Simulation summary

| formula | case | method | remark | result |
|---|---|---|---|---|
| a-InGaZnO4 model prepared by cooling at 270 K/ps | O atom (bonded to 3 In and 1 Ga; 3.26 Å from the defect) at interstitial H (charge -1; as a hydroxyl; nearest metals Ga at 2.5 Å, Zn at 2.6 Å, Zn at 2.7 Å, In at 2.7 Å and Zn at 2.8 Å) | DFT-r2SCAN | not checked against measurements; a learned potential made the glass; it may ionize in a larger cell; metals trap two of the electrons, and in HSE06 such forms are almost never as stable as charge +1; includes a lasting rearrangement of the glass; without the cell's charged background, about 0.2 eV higher per unit of positive charge; with the core hole its sign may differ | initial-state O 1s core-level binding energy shift relative to the O average in the defect-free film -0.16 eV; defect-induced initial-state shift in the O 1s binding energy of the same atom 0.15 eV |
| amorphous multicomponent oxide with In, Ga and Zn cations in a mole ratio of 1:1:2 | O atom (bonded to 2 In, 1 Ga and 1 Zn; 2.39 Å from the defect) at an O vacancy holding one H (charge +1; as H on metal; the missing O was bonded to 1 In, 1 Ga and 1 Zn; nearest metals Ga at 1.6 Å, In at 2.1 Å, Zn at 2.4 Å, Zn at 3.2 Å and Zn at 3.3 Å) | DFT-r2SCAN | not checked against measurements; a learned potential made the glass; without the cell's charged background, about 0.2 eV higher per unit of positive charge; with the core hole its sign may differ | initial-state O 1s core-level binding energy shift relative to the O average in the defect-free film -0.20 eV; defect-induced initial-state shift in the O 1s binding energy of the same atom 0.51 eV |
| amorphous multicomponent oxide with In, Ga and Zn cations in a mole ratio of 4:2:3 | O atom (bonded to 2 In and 2 Zn; 2.66 Å from the defect) at interstitial H (charge -1; as H on metal; nearest metals In at 1.9 Å, In at 1.9 Å, Ga at 2.8 Å, Ga at 2.9 Å and In at 3.2 Å) | DFT-r2SCAN | not checked against measurements; a learned potential made the glass; usually not the lowest form at this charge; without the cell's charged background, about 0.2 eV higher per unit of positive charge; with the core hole its sign may differ | initial-state O 1s core-level binding energy shift relative to the O average in the defect-free film -0.78 eV; defect-induced initial-state shift in the O 1s binding energy of the same atom -0.25 eV |
| a-In-Zn-O (cation ratio In:Zn = 1:1) | O atom (bonded to 1 In and 3 Zn; 3.77 Å from the defect) at an O vacancy (charge +2; the missing O was bonded to 3 In and 1 Zn; nearest metals In at 2.1 Å, Zn at 2.5 Å, In at 2.6 Å, In at 2.6 Å and In at 3.5 Å) | DFT-r2SCAN | not checked against measurements; a learned potential made the glass; includes a lasting rearrangement of the glass; without the cell's charged background, about 0.2 eV higher per unit of positive charge; with the core hole its sign may differ | initial-state O 1s core-level binding energy shift relative to the O average in the defect-free film -0.37 eV; defect-induced initial-state shift in the O 1s binding energy of the same atom -0.44 eV |
| amorphous In-Ga-Zn oxide (In:Ga:Zn = 5:1:3) | O atom (bonded to 2 In, 1 Ga and 1 Zn; 3.04 Å from the defect) at an O vacancy (charge 0; the missing O was bonded to 2 In and 1 Zn; nearest metals In at 1.4 Å, In at 2.1 Å, Zn at 2.2 Å, In at 3.2 Å and Zn at 3.3 Å) | DFT-r2SCAN | not checked against measurements; a learned potential made the glass; with the core hole its sign may differ | initial-state O 1s core-level binding energy shift relative to the O average in the defect-free film 0.63 eV; defect-induced initial-state shift in the O 1s binding energy of the same atom -0.10 eV |
| amorphous In-Zn oxide (In:Zn = 1:3) | O atom (bonded to 1 In and 3 Zn; 1.89 Å from the defect) at an O vacancy (charge +2; the missing O was bonded to 1 In and 3 Zn; nearest metals Zn at 2.0 Å, Zn at 2.3 Å, In at 2.6 Å, Zn at 2.7 Å and Zn at 3.3 Å) | DFT-r2SCAN | not checked against measurements; a learned potential made the glass; without the cell's charged background, about 0.2 eV higher per unit of positive charge; with the core hole its sign may differ | initial-state O 1s core-level binding energy shift relative to the O average in the defect-free film 0.31 eV; defect-induced initial-state shift in the O 1s binding energy of the same atom 0.11 eV |
| a-In-Ga-O (cation ratio In:Ga = 1:2) | O atom (bonded to 2 In and 2 Ga; 2.51 Å from the defect) at an O vacancy holding one H (charge -1; as H on metal; the missing O was bonded to 1 In and 3 Ga; nearest metals In at 2.0 Å, Ga at 2.1 Å, Ga at 2.2 Å, Ga at 2.4 Å and Ga at 3.2 Å) | DFT-r2SCAN | not checked against measurements; a learned potential made the glass; metals trap two of the electrons, and in HSE06 such forms are almost never as stable as charge +1; without the cell's charged background, about 0.2 eV higher per unit of positive charge; with the core hole its sign may differ | initial-state O 1s core-level binding energy shift relative to the O average in the defect-free film 0.62 eV; defect-induced initial-state shift in the O 1s binding energy of the same atom 0.36 eV |
| amorphous multicomponent oxide with In, Ga and Zn cations in a mole ratio of 1:3:6 | O atom (neighbours Ga at 1.83 Å (which has 4 O), Zn at 1.99 Å (4 O), Zn at 2.08 Å (5 O), Ga at 2.21 Å (5 O)), sample 2, generated by quenching, no defect introduced | DFT-r2SCAN | not checked against measurements; a learned potential made the glass | initial-state O 1s core-level binding energy shift relative to the O average in the defect-free film 0.17 eV |
| a-In-Zn-O (cation ratio In:Zn = 2:1) | O atom (bonded to 3 In and 1 Zn; 2.68 Å from the defect) at interstitial H (charge -1; as a hydroxyl; nearest metals In at 2.3 Å, Zn at 2.3 Å, In at 2.4 Å, In at 2.5 Å and In at 2.9 Å) | DFT-r2SCAN | not checked against measurements; a learned potential made the glass; it may ionize in a larger cell; metals trap two of the electrons, and in HSE06 such forms are almost never as stable as charge +1; includes a lasting rearrangement of the glass; without the cell's charged background, about 0.2 eV higher per unit of positive charge; with the core hole its sign may differ | initial-state O 1s core-level binding energy shift relative to the O average in the defect-free film 0.02 eV; defect-induced initial-state shift in the O 1s binding energy of the same atom -0.06 eV |
| amorphous multicomponent oxide with In, Ga and Zn cations in a mole ratio of 1:1:4 | O atom (bonded to 1 In, 1 Ga and 2 Zn; 3.61 Å from the defect) at interstitial H (charge -1; as H on metal; nearest metals Zn at 1.6 Å, Zn at 1.7 Å, Zn at 2.9 Å, Ga at 3.2 Å and In at 3.5 Å) | DFT-r2SCAN | not checked against measurements; a learned potential made the glass; usually not the lowest form at this charge; includes a lasting rearrangement of the glass; without the cell's charged background, about 0.2 eV higher per unit of positive charge; with the core hole its sign may differ | initial-state O 1s core-level binding energy shift relative to the O average in the defect-free film -0.08 eV; defect-induced initial-state shift in the O 1s binding energy of the same atom 0.09 eV |
| amorphous In-Ga-Zn oxide (In:Ga:Zn = 1:2:1) | O atom (bonded to 1 In and 3 Ga; to 2 In and 2 Ga without the defect; 2.14 Å from the defect) at an O vacancy (charge +2; the missing O was bonded to 1 In and 2 Ga; nearest metals In at 1.8 Å, Ga at 1.9 Å, Ga at 2.2 Å, Ga at 3.5 Å and Zn at 3.7 Å) | DFT-r2SCAN | not checked against measurements; a learned potential made the glass; includes a lasting rearrangement of the glass; without the cell's charged background, about 0.2 eV higher per unit of positive charge; with the core hole its sign may differ | initial-state O 1s core-level binding energy shift relative to the O average in the defect-free film 0.24 eV; defect-induced initial-state shift in the O 1s binding energy of the same atom 0.36 eV |
| amorphous multicomponent oxide with In, Ga and Zn cations in a mole ratio of 2:1:2 | O atom (bonded to 2 In and 1 Zn; 3.04 Å from the defect) at an O vacancy (charge 0; the missing O was bonded to 1 In, 1 Ga and 2 Zn; nearest metals Zn at 1.6 Å, Ga at 1.8 Å, Zn at 1.8 Å, In at 2.9 Å and Zn at 3.4 Å) | DFT-r2SCAN | not checked against measurements; a learned potential made the glass; with the core hole its sign may differ | initial-state O 1s core-level binding energy shift relative to the O average in the defect-free film -0.30 eV; defect-induced initial-state shift in the O 1s binding energy of the same atom -0.30 eV |
| amorphous multicomponent oxide with In, Ga and Zn cations in a mole ratio of 4:1:1 | O atom (bonded to 4 In; 2.90 Å from the defect) at an O vacancy (charge 0; the missing O was bonded to 3 In and 1 Zn; nearest metals Zn at 1.9 Å, In at 2.0 Å, In at 2.1 Å, In at 2.3 Å and In at 3.7 Å) | DFT-r2SCAN | not checked against measurements; a learned potential made the glass; it may ionize in a larger cell; with the core hole its sign may differ | initial-state O 1s core-level binding energy shift relative to the O average in the defect-free film 0.51 eV; defect-induced initial-state shift in the O 1s binding energy of the same atom 0.14 eV |
| amorphous In-Zn oxide (In:Zn = 1:5) | O atom (of a hydroxyl; neighbours Zn at 1.95 Å (which has 4 O), In at 2.23 Å (5 O); H at 0.996 Å; 1.0 Å from the defect) at interstitial H (charge -1; as a hydroxyl; nearest metals Zn at 2.4 Å, Zn at 2.5 Å, In at 2.6 Å, Zn at 2.7 Å and In at 2.9 Å) | DFT-r2SCAN | not checked against measurements; a learned potential made the glass; it may ionize in a larger cell; metals trap two of the electrons, and in HSE06 such forms are almost never as stable as charge +1; without the cell's charged background, about 0.2 eV higher per unit of positive charge; with the core hole its sign may differ | initial-state O 1s core-level binding energy shift relative to the O average in the defect-free film -0.40 eV; defect-induced initial-state shift in the O 1s binding energy of the same atom -0.35 eV |
| amorphous multicomponent oxide with In, Ga and Zn cations in a mole ratio of 5:1:6 | O atom (bonded to 1 In, 1 Ga and 2 Zn; 2.84 Å from the defect) at interstitial H (charge -1; as H on metal; nearest metals Zn at 1.7 Å, Zn at 1.7 Å, Ga at 2.8 Å, Zn at 3.0 Å and In at 3.1 Å) | DFT-r2SCAN | not checked against measurements; a learned potential made the glass; usually not the lowest form at this charge; without the cell's charged background, about 0.2 eV higher per unit of positive charge; with the core hole its sign may differ | initial-state O 1s core-level binding energy shift relative to the O average in the defect-free film 0.18 eV; defect-induced initial-state shift in the O 1s binding energy of the same atom 0.00 eV |
| amorphous In-Ga-Zn oxide (In:Ga:Zn = 1:4:1) | O atom (bonded to 4 Ga; 2.50 Å from the defect) at interstitial H (charge +1; as a hydroxyl; nearest metals Ga at 2.4 Å, Ga at 2.6 Å, In at 2.6 Å, Ga at 2.8 Å and Ga at 2.9 Å) | DFT-r2SCAN | not checked against measurements; a learned potential made the glass; includes a lasting rearrangement of the glass; without the cell's charged background, about 0.2 eV higher per unit of positive charge; with the core hole its sign may differ | initial-state O 1s core-level binding energy shift relative to the O average in the defect-free film 0.38 eV; defect-induced initial-state shift in the O 1s binding energy of the same atom -0.16 eV |
| amorphous multicomponent oxide with In, Ga and Zn cations in a mole ratio of 2:1:1 | O atom (bonded to 3 In and 1 Ga; 3.41 Å from the defect) at an O vacancy (charge +2; the missing O was bonded to 3 In and 1 Zn; nearest metals In at 2.2 Å, In at 2.2 Å, In at 2.4 Å, Zn at 2.9 Å and In at 3.6 Å) | DFT-r2SCAN | not checked against measurements; a learned potential made the glass; includes a lasting rearrangement of the glass; without the cell's charged background, about 0.2 eV higher per unit of positive charge; with the core hole its sign may differ | initial-state O 1s core-level binding energy shift relative to the O average in the defect-free film 0.50 eV; defect-induced initial-state shift in the O 1s binding energy of the same atom 0.28 eV |
| amorphous Ga-Zn oxide (Ga:Zn = 1:5) | O atom (of a hydroxyl; neighbours Zn at 1.97 Å (which has 4 O), Zn at 2.05 Å (4 O), Zn at 2.06 Å (4 O); H at 0.980 Å; 0.98 Å from the defect) at interstitial H (charge -1; as a hydroxyl; nearest metals Zn at 2.5 Å, Zn at 2.6 Å, Zn at 2.7 Å, Zn at 3.0 Å and Zn at 3.0 Å) | DFT-r2SCAN | not checked against measurements; a learned potential made the glass; it may ionize in a larger cell; metals trap two of the electrons, and in HSE06 such forms are almost never as stable as charge +1; without the cell's charged background, about 0.2 eV higher per unit of positive charge; with the core hole its sign may differ | initial-state O 1s core-level binding energy shift relative to the O average in the defect-free film 0.81 eV; defect-induced initial-state shift in the O 1s binding energy of the same atom 1.07 eV |
| a-In-Ga-O (cation ratio In:Ga = 3:1) | O atom (bonded to 4 In; 2.69 Å from the defect) at interstitial H (charge +1; as a hydroxyl; nearest metals Ga at 2.3 Å, In at 2.6 Å, In at 2.8 Å, In at 3.0 Å and In at 3.0 Å) | DFT-r2SCAN | not checked against measurements; a learned potential made the glass; without the cell's charged background, about 0.2 eV higher per unit of positive charge; with the core hole its sign may differ | initial-state O 1s core-level binding energy shift relative to the O average in the defect-free film 0.43 eV; defect-induced initial-state shift in the O 1s binding energy of the same atom -0.08 eV |
| a-Ga-Zn-O (cation ratio Ga:Zn = 5:1) | O atom (of a hydroxyl; neighbours Ga at 1.92 Å (which has 4 O), Ga at 2.17 Å (4 O); H at 0.974 Å; 0.97 Å from the defect) at interstitial H (charge -1; as a hydroxyl; nearest metals Ga at 2.3 Å, Zn at 2.4 Å, Ga at 2.5 Å, Ga at 2.6 Å and Ga at 2.7 Å) | DFT-r2SCAN | not checked against measurements; a learned potential made the glass; metals trap two of the electrons, and in HSE06 such forms are almost never as stable as charge +1; includes a lasting rearrangement of the glass; without the cell's charged background, about 0.2 eV higher per unit of positive charge; with the core hole its sign may differ | initial-state O 1s core-level binding energy shift relative to the O average in the defect-free film 1.16 eV; defect-induced initial-state shift in the O 1s binding energy of the same atom 0.92 eV |
| amorphous In-Ga-Zn oxide (In:Ga:Zn = 3:1:2) | O atom (bonded to 1 In and 2 Ga; 2.29 Å from the defect) at an O vacancy holding one H (charge -1; as H on metal; the missing O was bonded to 2 In, 1 Ga and 1 Zn; nearest metals Zn at 1.9 Å, Ga at 2.0 Å, In at 2.1 Å, In at 2.4 Å and Ga at 3.4 Å) | DFT-r2SCAN | not checked against measurements; a learned potential made the glass; it may ionize in a larger cell; metals trap two of the electrons, and in HSE06 such forms are almost never as stable as charge +1; without the cell's charged background, about 0.2 eV higher per unit of positive charge; with the core hole its sign may differ | initial-state O 1s core-level binding energy shift relative to the O average in the defect-free film 0.58 eV; defect-induced initial-state shift in the O 1s binding energy of the same atom 0.50 eV |
| glassy Ga2O3 | O atom (bonded to 3 Ga; 3.12 Å from the defect) at an O vacancy (charge +2; the missing O was bonded to 3 Ga; nearest metals Ga at 2.4 Å, Ga at 2.4 Å, Ga at 3.0 Å, Ga at 3.2 Å and Ga at 3.5 Å) | DFT-r2SCAN | not checked against measurements; a learned potential made the glass; includes a lasting rearrangement of the glass; without the cell's charged background, about 0.2 eV higher per unit of positive charge; with the core hole its sign may differ | initial-state O 1s core-level binding energy shift relative to the O average in the defect-free film 0.47 eV; defect-induced initial-state shift in the O 1s binding energy of the same atom 0.50 eV |
| a-In-Ga-O (cation ratio In:Ga = 1:1) | O atom (bonded to 2 In and 1 Ga; 2.77 Å from the defect) at interstitial H (charge -1; as H on metal; nearest metals Ga at 1.6 Å, Ga at 2.5 Å, Ga at 2.5 Å, In at 2.9 Å and Ga at 3.2 Å) | DFT-r2SCAN | not checked against measurements; a learned potential made the glass; usually not the lowest form at this charge; without the cell's charged background, about 0.2 eV higher per unit of positive charge; with the core hole its sign may differ | initial-state O 1s core-level binding energy shift relative to the O average in the defect-free film -0.23 eV; defect-induced initial-state shift in the O 1s binding energy of the same atom 0.00 eV |